{"formula": "diamond-cubic germanium", "sg": "Fd-3m, No. 227", "case": "niobium substitutional, neutral defect with 1 unpaired electron, Nb moves off the site, effectively an interstitial with an adjacent vacancy", "xc": "HSE06 (partly with r2SCAN force constants) + T-matrix", "remark": "not checked against measurements; leaves out scattering by the defect's spin or reorientation; rough, as its electronic state depends on the k-points", "lowest resonant phonon-scattering frequency, sharp or broad, from the scattering phase shifts [THz]": 1.8}
{"formula": "monoclinic ZrO2(010) slab contacted on both sides by TiN(001), with a surplus of 5.5 O atoms nm⁻²", "case": "O atom (bonded to 2 Zr at 1.98 to 2.39 Å and 1 Ti at 1.99 Å; 2.7 Å from the defect's centre; 2.1 Å into the monoclinic ZrO2(010) from the electrode's outer plane) at Cl on N's site (in the electrode's outer plane) in a stack", "xc": "LAK ΔSCF on r2SCAN geometries", "remark": "atoms' shifts narrowly missed their lab check; one small model of the interface; the oxide's binding energies are probably too high", "O 1s core-electron binding energy (CEBE) from the Fermi level, with one-line calibration to experiment [eV]": 529.75}
{"formula": "the aqueous cleavage of the Si-Br bond of Si(SiH3)3-Br (a cluster model of silicon after a halogen's etch) by HF2⁻", "case": "4 further explicit waters, etchant at 1 mol/L, associative path", "xc": "ωB97M-V/SMD//B3LYP-D4", "remark": "this method missed its lab check", "E_elec(RC) rel. to isolated reactants [kJ/mol]": -39.9, "electronic energy of INT (adduct) relative to infinitely separated reactants [kJ/mol]": -69.8, "ΔE_elec of the product complex vs. separated reactants [kJ/mol]": -98.4}
{"formula": "GaP (space group F-43m) doped with 3.9×10²⁰ cm⁻³ Ge occupying 1.56% of the P sublattice", "case": "periodic dopants in charge state q = 0, undoped lattice parameters from r2SCAN, w/o SOC", "xc": "DFT-r2SCAN", "remark": "the same calculation in HSE06 missed its lab check", "rigid-band optical mass of the undoped host at the same hole density [m₀]": 0.440, "unscreened plasma energy of the undoped host in the rigid-band approximation at the same hole concentration [eV]": 1.10}
{"formula": "bixbyite indium sesquioxide", "sg": "Ia-3, No. 206", "case": "cobalt substituting for indium, charge -1, spin 3/2, on the In site with 6 O at a mean 2.19 Å, about C2 symmetry, nucleus: In with 6 O at 2.15 to 2.21 Å, 3.33 Å from the atom with the most spin, mean of 2 alike", "xc": "DD-PBE0 on HSE06 geometries", "remark": "the isotropic part lacks core polarization", "indium-115 isotropic HFC constant [MHz]": -7.00, "axial component of the ¹¹⁵In hyperfine tensor, (A∥ − a_iso)/2 [MHz]": 0.32}
{"formula": "isolated V adatom on Cl-passivated Si(111) with one Cl per top-layer Si atom", "xc": "r2SCAN+rVV10", "remark": "a lower site may have been missed; may depend on the cell and k-mesh", "closest Cl separation at the diffusion saddle point (lowest-barrier hop) [angstrom]": 2.40, "vertical distance above the clean surface's outermost atom at the saddle of the minimum-barrier hop [angstrom]": -0.54, "unsigned Hirshfeld spin moment of the adatom in the transition state for the easiest hop [μB]": 3.07}
{"formula": "zincite (zinc monoxide)", "case": "gallium substituting for zinc neighboring nitrogen substituting for oxygen, charge +1, spin 1/2, about Cs symmetry, nucleus: O with 4 Zn at 1.94 to 2.03 Å, 3.16 Å from the atom with the most spin", "xc": "PBEsol on HSE06 geometries", "isotropic ¹⁷O HFCC [MHz]": -4.81, "electron–nuclear dipolar coupling constant T for ¹⁷O (A∥ = A_iso + 2T) [MHz]": -9.59, "¹⁷O nuclear quadrupole coupling e²Qq/h [MHz]": -0.84, "local spin population from Voronoi analysis [electrons]": 0.058}
{"formula": "m-zirconium oxide", "case": "carbon substituting for oxygen neighboring niobium substituting for zirconium, charge -2, spin 1/2, on the O site with 4 Zr at a mean 2.21 Å, about C1 symmetry, nucleus: Zr with 6 O at 2.08 to 2.30 Å and 1 C at 2.15 Å, 3.3 Å from the atom with the most spin", "xc": "PBEsol on HSE06 geometries", "remark": "hardly checked against measurements for such a metal; the isotropic part is numerically unsure by about 3 MHz; the isotropic part lacks core polarization", "isotropic hyperfine parameter a for zirconium-91 [MHz]": 0.90}
{"formula": "hydroxyl-terminated β-Ga2O3(010), 5.8 terminal OH and 5.8 bridging OH per nm²", "case": "reaction OH* + NH3 → NH2* + H2O (surface group's replacement), 1.37 nm² surface cell", "xc": "transition-state theory on ωB97M-V//r2SCAN+rVV10", "remark": "not checked against measurements; the barrier may be largely the molecule's release from another site; the products lie above the transition state", "log10 k (s⁻¹) for barrier crossing from the adsorbed state, 400 °C": 5.2}
{"formula": "(111) face of bare silver", "case": "ordered monolayer of the phosphonic acid C10H6F17O3P (R-PO(OH)2 → RPO3* + H2, R = 1H,1H,2H,2H-perfluorodecyl)", "xc": "optB88-vdW on rev-vdW-DF2 geometries", "remark": "not checked against measurements; a small difference, which magnifies errors", "differential reaction energy per molecule from 2.32 to 2.78 molecules/nm² (negative = favorable) [eV]": -1.7, "differential reaction energy per molecule from 2.78 to 3.47 molecules/nm² (negative = favorable) [eV]": -1.5}
{"formula": "Ga-Zn-O in the amorphous phase (Ga:Zn at. ratio 1:2)", "case": "Ga atom (neighbours O at 1.83, 1.85, 1.86 and 2.01 Å; nearest metal Zn at 3.15 Å; 3.86 Å from the defect) at an O vacancy (charge +2; the missing O was bonded to 1 Ga and 2 Zn; nearest metals Ga at 1.9 Å, Zn at 2.6 Å, Zn at 3.0 Å, Ga at 3.0 Å and Zn at 3.6 Å)", "xc": "HSE06 on r2SCAN geometries", "remark": "such values missed their lab check; a learned potential made the glass", "⁷¹Ga quadrupole coupling C_Q (eQV_zz/h) [MHz]": 25.9, "quadrupolar asymmetry parameter ηQ": 0.32}
{"formula": "EtSH adsorbed on a free monolayer of MoSe2", "case": "intact molecule, surface coverage 0.66 nm^-2", "xc": "rev-vdW-DF2//r2SCAN+rVV10", "remark": "not checked against measurements", "adsorption energy, negative when adsorption is favourable [eV]": -0.32}
{"formula": "Nb4N3", "sg": "I4/mmm, No. 139", "case": "iron diffusion via vacancies, substitutional on the Nb site, paired with V_Nb", "xc": "optB86b-vdW on r2SCAN geometries", "remark": "not checked against measurements; activation energies built on it missed their lab check", "Em in the (001) plane [eV]": 3.10, "upper bound on the migration barrier for three-dimensional diffusion [eV]": 3.17, "maximum saddle-point energy of the dopant-moving jumps, with the lowest dopant–vacancy pair as zero [eV]": 1.19}
{"formula": "unsupported 6-cation-layer Hf0.5Zr0.5O2 (001) slab cleaved from the monoclinic P21/c phase", "case": "Hf/Zr alternating planes, 2×1 cell, bare surfaces, 2 Lu_Hf and 1 V_O per 53 Å² cell, dopants in the subsurface cation layer of the face whose vacuum level was lower before doping", "xc": "r2SCAN on r2SCAN+rVV10 geometries", "remark": "not checked against measurements", "Lu solution energy with bixbyite Lu2O3 as source and monoclinic HfO2 as sink [eV per Lu]": 0.496, "doping-induced change in the vacuum-level step (face with the higher undoped vacuum level minus face with the lower) [eV]": -0.61}
{"formula": "amorphous mixed oxide of indium, gallium and zinc in the atomic proportions 10:1:1", "case": "O atom (bonded to 3 In; 3.77 Å from the defect) at interstitial H (charge -1; as H on metal; nearest metals In at 1.8 Å, Zn at 2.2 Å, In at 2.8 Å, In at 3.2 Å and In at 3.2 Å)", "xc": "HSE06 on r2SCAN geometries", "remark": "such values missed their lab check; a learned potential made the glass; usually not the lowest form at this charge; includes a lasting rearrangement of the glass", "nuclear quadrupole coupling constant C_Q of ¹⁷O [MHz]": 4.66}
{"formula": "thermal ALD of Ni on Ni(111) from NiCl2, then Si2H6", "case": "doses: 10 Pa for 2 s then 100 Pa for 10 s, with 5 s purges", "xc": "a mean-field microkinetic model on optB88-vdW//rev-vdW-DF2 (worse than guessing on published processes)", "remark": "this model missed its lab check; growth may be false or begin too cold, as the functionals may put it too far downhill; some by-products' volatility is assumed; self-limited growth", "net Ni loading per cycle at T = 200 °C [atoms/nm²]": 22, "net Ni loading per cycle at T = 300 °C [atoms/nm²]": 24, "net Ni loading per cycle at T = 400 °C [atoms/nm²]": 25}
{"formula": "hydrogen at a Σ5 (001) twist grain boundary in face-centered cubic copper", "case": "interstitial solute, N/A = 3.13 nm⁻²", "xc": "DFT-r2SCAN", "expansion normal to the boundary relative to the clean boundary [angstrom]": 0.07}
{"formula": "O_i close to the Si(110)–SiO2 boundary", "case": "d = 1.7 Å into Si from interface 1, 2-fold Si coordination for q = 0, 2-fold for q = -2", "xc": "DFT-HSE06", "remark": "one site in one model; one charge is only metastable; its rebonding leaves an atom further out short of a bond; the defect moves or rebonds away from this site; its depth differs with its charge; this method missed its lab check; includes rebonding", "ΔQ (0/-2) [amu^½ Å]": 13.7}
{"formula": "cation-codoped polar orthorhombic Hf0.5Zr0.5O2 containing Sc (6.25% of cation sites) and W (3.12% of cation sites)", "case": "0 GPa, one Zr15Hf14Sc2WO64 quasirandom supercell, spatially uniform +P to −P switching, cross-plane oxygen motion through Pbcm", "xc": "HSE06 on r2SCAN+rVV10 geometries", "remark": "not checked against measurements", "ferroelectric switching barrier [meV per formula unit]": 180.1}
{"formula": "In-Ga-O in the amorphous phase (In:Ga at. ratio 2:1)", "case": "In atom (bonded to 7 O; to 6 O without the defect; 2.94 Å from the defect) at interstitial H (charge -1; as a hydroxyl; nearest metals In at 2.6 Å, In at 2.6 Å, Ga at 2.8 Å, Ga at 2.9 Å and In at 2.9 Å)", "xc": "LAK on r2SCAN geometries", "remark": "such values missed their lab check, which had only other elements; a learned potential made the glass; it may ionize in a larger cell; metals trap two of the electrons, and in HSE06 such forms are almost never as stable as charge +1; includes a lasting rearrangement of the glass", "indium-115 quadrupolar coupling C_Q [MHz]": -152}
{"formula": "[PtI(H2O)3]⁺ cation in water", "case": "square planar, spin multiplicity 1", "xc": "B3LYP-D4/C-PCM with no outer waters", "largest harmonic wavenumber [cm^-1]": 3778}
{"formula": "Si_Mg-doped MgZnO2 (Pmc21) at 6.25% site fraction, 1.3×10²¹ Si/cm³", "case": "ordered-alloy model without spin-orbit coupling, periodic arrangement of neutral dopant atoms, undoped bulk r2SCAN cell dimensions", "xc": "TASK on r2SCAN geometries", "remark": "not checked against measurements", "free-electron density normalized to the dopant density (n/N_dop)": 2}
{"formula": "corundum (aluminium oxide)", "case": "yttrium substituting for aluminum neighboring yttrium substituting for aluminum, charge -1, spin 1/2, about C1 symmetry, nucleus: O with 3 Al at 1.79 to 1.97 Å and 1 Y at 2.11 Å, 3.25 Å from the atom with the most spin", "xc": "DFT-HSE06", "smallest-magnitude principal value of the ¹⁷O hyperfine tensor [MHz]": -58.1, "intermediate-magnitude principal value of the ¹⁷O hyperfine tensor [MHz]": -58.9, "¹⁷O A-tensor eigenvalue of largest magnitude [MHz]": -82.1, "core contribution to the ¹⁷O Fermi contact term [MHz]": 4.86}
{"formula": "α-cristobalite SiO2(101) surface with 4.9 single silanol groups per nm²", "case": "band of the Si-O stretch of OH bonded to Si (mixed with the bend of OH bonded to Si; motion of the slab's own bonds; the lower in wavenumber of 2 such; 3 modes per cell) at the reacting site before the step Al-O-H* + HfCl4 → Al-O-HfCl3* + HCl (earlier: AlMe3 monomer binds at O-H and loses Me as CH4, then H2O replaces the grafted group's Me with OH, releasing CH4 (twice)), cell area 1.6 nm²", "xc": "r2SCAN+rVV10", "remark": "such values missed their lab check in r2SCAN+rVV10", "intensity-weighted harmonic frequency ΣI_iω_i/ΣI_i [cm^-1]": 917, "harmonic frequency with H replaced by D [cm^-1]": 885}
{"formula": "Ga-Zn-O in the amorphous phase (Ga:Zn at. ratio 1:5)", "case": "Zn atom (bonded to 4 O; 2.46 Å from the defect) at interstitial H (charge -1; as a hydroxyl; nearest metals Zn at 2.5 Å, Zn at 2.5 Å, Zn at 2.8 Å, Zn at 2.9 Å and Ga at 3.0 Å)", "xc": "DFT-r2SCAN", "remark": "such values missed their lab check; a learned potential made the glass; metals trap two of the electrons, and in HSE06 such forms are almost never as stable as charge +1; includes a lasting rearrangement of the glass", "⁶⁷Zn C_Q [MHz]": -20.1, "quadrupolar asymmetry parameter ηQ": 0.59}
{"formula": "molybdenum mononitride", "sg": "Pnma, No. 62", "case": "diffusion of interstitial oxygen, stable site: O on an N site with the N kicked out, topmost saddle for [010] hopping, O surrounded by 2 Mo and 2 N", "xc": "DFT-r2SCAN", "remark": "rough, from a coarse k-mesh", "Ω_rel [Å^3]": 14.9}
{"formula": "rutile TiO2", "sg": "P42/mnm", "case": "Tc on Ti's site, charge -2, spin 3/2, about Cs symmetry, nucleus: Ti with 6 O at 1.87 to 2.02 Å, 3.56 Å from the atom with the most spin", "xc": "DFT-HSE06", "remark": "hardly checked against measurements for such a metal; this charge is never the stable one; much of the isotropic part may be the PAW potential's error; the orbital term is left out, and may be large", "isotropic part of the ⁴⁷Ti hyperfine tensor [MHz]": 0.33}
{"formula": "migration of atomic nitrogen out toward the stepped (211) face of iridium", "case": "surface coverage of 5.5 N atoms per nm², 4 per supercell, most weakly adsorbed atom going from its most favorable site no deeper than 2.15 Å to its most favorable surface site, the rest left on the surface", "xc": "RPBE + harmonic transition-state theory on rescaled rev-vdW-DF2 geometries and vibrations", "remark": "not checked against measurements", "log₁₀ rate constant (s⁻¹) at 200 °C": 9.6, "log₁₀ rate constant (s⁻¹) at 300 °C": 10.2, "log₁₀ rate constant (s⁻¹) at 400 °C": 10.7}
{"formula": "amorphous mixed oxide of indium, gallium and zinc in the atomic proportions 3:1:1", "case": "O atom (bonded to 3 In and 1 Zn; 3.37 Å from the defect) at an O vacancy (charge 0; the missing O was bonded to 3 In and 1 Zn; nearest metals In at 2.0 Å, In at 2.1 Å, Zn at 2.5 Å, In at 2.7 Å and Zn at 2.9 Å)", "xc": "DFT-r2SCAN", "remark": "such values missed their lab check; a learned potential made the glass; it may ionize in a larger cell; the sign means little, as η is near 1", "nuclear quadrupole coupling constant C_Q of ¹⁷O [MHz]": 1.29, "quadrupolar asymmetry parameter ηQ": 1}
{"formula": "periodic bulk crystal of LaCl3", "sg": "P63/m", "case": "etch reaction LaCl3(s) + N2H4(g) → LaCl3(N2H4)(g)", "xc": "rev-vdW-DF2//r2SCAN+rVV10", "remark": "only r2SCAN+rVV10 has a lab check's verdict", "overall ΔE per removed atom [eV]": 1.93}
{"formula": "the aqueous cleavage of the Si-O bond of SiF3-OGa(OH)2(H2O) (a cluster model of a silicate of Ga) by water (helped by H3PO4)", "case": "3 further explicit waters, etchant at 1 mol/L, associative path", "xc": "ωB97M-V/SMD//B3LYP-D4", "remark": "this method missed its lab check; the vibrations don't confirm a saddle; includes the metal's uptake of water; the metal may hold too few waters; forms with a further bridge, which can be much lower, were left out", "Gibbs free energy of TS3 (Si-O bond cleavage and H transfer) relative to the separated reactants at 25 °C [kJ/mol]": 9.8}
{"formula": "rearranged form of bare β-Si3N4(0001)", "case": "one impact of a neutral 50 eV Ar atom, incident along the normal, aimed at a point 0.1 Å from the highest atom, which is N, on a line that passes 0.10 Å from N at the top and 1.47 Å from Si 0.6 Å below the top, slab at 0 K, at the moment of the greatest force on the projectile", "xc": "r2SCAN+rVV10 on r2SCAN geometries", "remark": "not checked against measurements; one trajectory, not a mean", "E_pot relative to the resting slab plus the isolated projectile [eV]": 17.49}